Computed values

1. Rh3La2Ge (P63/mmc): MACE-MPA-0 (machine-learned potential) (remark: without LO-TO splitting) maximum zone-center phonon frequency (no LO-TO splitting) 203 cm⁻¹
2. SnGaMn (I4/mmm), (001) face, film 6.1 angstroms in thickness: v2-sregTM work function 4.71 eV
3. TaTiC (P3m1): r2SCAN meta-GGA volume 13.4 Å³/atom
4. MgSc3In2, (10-10) film, about 9 Å thick ({211} on the underlying cubic axes), with Ga for the outermost In: DFT (PBEsol) mean distance to the closest neighbouring atom 2.926 Å, thickness t measured between outermost atomic centres 7.134 Å, minimum distance d_min from a substitution site to any atom in the rest of the slab 2.782 Å